DFT results

wurtzite AlN with Zn on 16.7% of the cation sites and Ti on 16.7% of the cation sites, stress-free, one quasi-random Al32Zn8Ti8N48 cell; HSE06 (remark: not checked against measurements); unit-cell edge length a: 3.167 Å; unit-cell dimension along the c axis: 5.028 Å
Sn on In's site with added H near the interface of amorphous HfO2 on amorphous In2O3, 6.6 Å into the amorphous In2O3 from interface 1; r2SCAN (remark: one site in one model; not checked against measurements); passivation reaction energy at the midgap Fermi level of amorphous In<sub>2</sub>O<sub>3</sub>, chemical potential set by H<sub>2</sub> molecules (negative if exothermic): -2.23 eV
dried amorphous SiO2, with strained, exposed Si and 1.4 free OH per nm², O atom (bonded to C, and to Si of the surface) of intact adsorbed MeCHO, coverage 0.69 per nm²; r2SCAN on r2SCAN+rVV10 geometries (remark: one small patch, and a learned potential made the glass; the surface is metastable, as it has a lower form; at best metastable, as a reacted form is lower); Q<sub>Bader</sub> of O (ground state): -1.26 e
amorphous InGaZnO4 of low density (4.75 g/cm³), H atom (no metal; nearest O at 2.59 and 3.43 Å; H at 0.747 Å) at an O vacancy holding two H (charge +1; as H2; the missing O was bonded to 1 Ga and 2 Zn; nearest metals Ga at 1.8 Å, Zn at 2.6 Å, Zn at 2.8 Å, In at 3.1 Å and Ga at 3.7 Å); LAK on r2SCAN geometries (remark: not checked against measurements; a learned potential made the glass; the structure isn't a minimum in HSE06; this form is never the stable one in HSE06); ¹H Fermi contact hyperfine coupling: 5.2 MHz; smallest-magnitude principal value of the ¹H hyperfine tensor: 3.8 MHz; principal value of A(¹H) with the second-largest magnitude: 4.5 MHz; principal hyperfine parameter A<sub>ii</sub> of ¹H (largest in magnitude): 7.4 MHz
isolated Mo⁰–Xe⁰ atom pair, most stable electronic state found within the spin-unrestricted approach; scalar-relativistic Hartree-Fock (remark: unlike r2SCAN's); net number of unpaired spins at a separation of 0.4 Å: 4; net number of unpaired spins at a separation of 1.4 Å: 4; net number of unpaired spins at a separation of 2 Å: 6
gas-phase ion-pair dissociation e⁻ + MoHF<sub>2</sub> → MoHF⁺ + F⁻ + e⁻; ωB97M-V//ωB97X-D3(BJ) (remark: not checked against measurements); thermochemical threshold E<sub>th</sub>(0 K): 10.48 eV
amorphous In-Ga-Zn oxide (In:Ga:Zn = 4:2:3), O atom (bonded to 3 In and 1 Ga; 2.73 Å from the defect) at an O vacancy holding one H (charge +1; as H on metal; the missing O was bonded to 2 In and 1 Ga; nearest metals Ga at 1.7 Å, In at 2.2 Å, In at 2.3 Å, Zn at 2.7 Å and Zn at 3.5 Å); LAK on r2SCAN geometries (remark: such values missed their lab check; a learned potential made the glass); ¹⁷O quadrupolar coupling constant C_Q: -2.16 MHz
hafnia (space group P2<sub>1</sub>/c), baddeleyite form, lattice parameters a < b < c, monoclinic angle β = 100°, under (110)[001] shear stress only; r2SCAN; strain perpendicular to the slip plane at a shear strain of 1.4%: 0.0 %; strain perpendicular to the slip plane at a shear strain of 3.5%: 0.1 %; strain perpendicular to the slip plane at a shear strain of 7%: 0.2 %; strain perpendicular to the slip plane at a shear strain of 10.5%: 0.4 %; strain perpendicular to the slip plane at a shear strain of 12.2%: 0.5 %; strain perpendicular to the slip plane at a shear strain of 13.1%: 0.6 %